First-principles data

Calculations on a neutral Si vacancy (V_Si) (site 1 of 2) in LuSi2NbO8 (#82) (supercell of 60 atoms) with HSE12 yield a calculated largest spacing between adjacent energy levels near the Fermi level of 3.255 eV, a calculated energy separation between the highest filled and lowest empty states of 3.255 eV, a net spin magnetization integrated over the cell of 4 Bohr magnetons and a largest local magnetic moment (spin contribution) of 0.778 Bohr magnetons.